According to HSE06 with spin-orbit coupling where it matters, averaged at 300 K, over all directions, tetragonal AsBaCdF (P4/nmm) has an average hole effective mass (HSE06) of 0.55 m0.
At the r²SCAN+rVV10 with HSE06 band edges level, P63/mmc LaSeF(10-10) on P4/nmm AcOCl(001) shows a VBM of LaSeF relative to AcOCl of 2.24 eV and a CBM of LaSeF relative to AcOCl of -1.00 eV.
At the r²SCAN+rVV10 level, R-3m PtTe(0001) on R-3m NaTmS2(0001) shows a shortest interatomic distance across the interface of 3.25 Å and an interface dipole of 1.50 eV.
According to r²SCAN+rVV10, α-Al(100) on a Chevrel-phase Mo₃Te₄(101̄1) substrate has a W_sep of 0.862 J/m^2, a shortest interatomic distance across the interface of 2.59 Å and a Φ(Al) − Φ(Mo₃Te₄) of -0.772 eV.
According to r²SCAN+rVV10, Fm-3m K2Te(111) on R-3 MnTiO3(01-12) has a W_sep of 0.494 J/m^2, a shortest interatomic distance across the interface of 2.49 Å and an interface dipole of -2.00 eV.
At the r²SCAN+rVV10 level, I-42d SiO2(110) on F-43m ZnS(110) shows a W_sep of 0.768 J/m^2, a shortest interatomic distance across the interface of 1.88 Å and an interface dipole of 0.0448 eV.
According to HSE06 + SOC, In₀.₉₃₇₅Al₀.₀₆₂₅As₀.₃₇₅P₀.₆₂₅/GaP₁₋ₓSbₓ (x = 0.875), strained to InP (001) has a CBM of GaP₀.₁₂₅Sb₀.₈₇₅ relative to In₀.₉₃₇₅Al₀.₀₆₂₅As₀.₃₇₅P₀.₆₂₅ of 0.597 eV, a VBM of In₀.₉₃₇₅Al₀.₀₆₂₅As₀.₃₇₅P₀.₆₂₅ relative to GaP₀.₁₂₅Sb₀.₈₇₅ of -0.909 eV, a calculated band gap of In₀.₉₃₇₅Al₀.₀₆₂₅As₀.₃₇₅P₀.₆₂₅ of 1.09 eV and a calculated band gap of GaP₀.₁₂₅Sb₀.₈₇₅ of 0.773 eV.
At the r²SCAN+rVV10 level, β-Mo₂N(100) on a hexagonal ZnS(101̄0) [4H polytype] substrate shows a shortest interatomic distance across the interface of 2.35 Å and an interface dipole of -0.920 eV.
At the r²SCAN+rVV10 with HSE06 band edges level, a tetragonal Sn(101)/rhombohedral MnTiO₃(101̄4) Schottky contact (remark: this method failed a lab check: a barrier's change between two metals on one substrate) shows an Ec − EF at the interface of 1.14 eV and an EF − Ev at the interface of 2.21 eV.
At the r²SCAN+rVV10 level, cubic TiC(100) on an orthorhombic Zn₂SnO₄(001) [spinel (100)] substrate shows a shortest interatomic distance across the interface of 2.19 Å.
At the HSE06 + SOC level, InₓGa₁₋ₓAs (x = 0.625)/AlSb, strained to GaSb (001) shows a CBM of AlSb relative to In₀.₆₂₅Ga₀.₃₇₅As of 1.36 eV, a VBM of In₀.₆₂₅Ga₀.₃₇₅As relative to AlSb of -0.0702 eV, a calculated band gap of In₀.₆₂₅Ga₀.₃₇₅As of 0.168 eV and a calculated band gap of AlSb of 1.46 eV.
At the r²SCAN+rVV10 level, I41/amd YVO4(100) on Fm-3m HfO2(111) shows a W_sep of 1.21 J/m^2, a shortest interatomic distance across the interface of 2.12 Å and an interface dipole of 0.343 eV.
According to r²SCAN+rVV10 with HSE06 band edges, a fcc Au(111)/rhombohedral LiTaO₃(112̄0) Schottky contact (remark: this method failed a lab check: a barrier's change between two metals on one substrate) has an Ec − EF at the interface of 1.65 eV and an EF − Ev at the interface of 3.59 eV.
At the r²SCAN+rVV10 with HSE06 band edges level, Fe(110)/SrO-terminated cubic perovskite-type SrTiO₃(001) shows an Ec − EF at the interface of 0.288 eV.
At the r²SCAN+rVV10 level, fcc Pd(111) on a cubic SrPd₂(111) substrate shows a W_sep of 2.64 J/m^2, a shortest interatomic distance across the interface of 2.69 Å and a Φ(Pd) − Φ(SrPd₂) of 2.42 eV.
At the r²SCAN with HSE06 band edges level, Hf on amorphous ZrO2 (remark: a learned potential made the glass; doubtful) shows an EF − Ev at the interface of 4.18 eV.
According to r²SCAN+rVV10, hexagonal Ti(101̄1) on a post-perovskite CaPtO₃(110) substrate (remark: this method failed a lab check: work of separation) has a W_sep of 8.48 J/m^2.
At the r²SCAN+rVV10 with HSE06 band edges level, γ-Bi₂MoO₆(100)/cubic SrTiO₃(100) shows a VBM of Bi₂MoO₆ relative to SrTiO₃ of -0.453 eV and a CBM of Bi₂MoO₆ relative to SrTiO₃ of -0.743 eV.
At the r²SCAN+rVV10 level, Pt(001)/A-type sesquioxide-type La₂O₃(0001) (remark: this method failed a lab check: a work of adhesion's change between two substrates) shows a W_sep of 1.41 J/m^2, an interfacial work of adhesion (bounded above by 2γ of the metal) of 1.41 J/m^2 and a contact angle (CA) of 116 °.
At the r²SCAN+rVV10 level, 1L PbI₂ in contact with Au(111) shows an unrelaxed work of adhesion of 0.395 J/m^2, an interfacial separation d_int of 3.08 Å, a work function Φ of the contact of 5.19 eV and a shift of the vacuum level caused by the 2D overlayer of -0.789 eV.
At the r²SCAN+rVV10 level, TiN(001)/X1 oxyorthosilicate-type La₂SiO₅(100) shows an equilibrium interface separation deq of 2.15 Å.
According to r²SCAN+rVV10, rhombohedral Al₂O₃(0001) on a rhombohedral RbHoSe₂(101̄4) substrate has a W_sep of 1.20 J/m^2, a shortest interatomic distance across the interface of 2.40 Å and an interface dipole of 0.192 eV.
At the r²SCAN+rVV10 level, rhombohedral O₁₂Te₃W (R3̄c) shows a total magnetic moment per atom of 0.00 μB/atom.
According to r²SCAN+rVV10, hexagonal MoS₂(0001) on a cubic ZrO₂(111) substrate has a W_sep of 0.355 J/m^2, a shortest interatomic distance across the interface of 3.11 Å and an interface dipole of -0.0209 eV.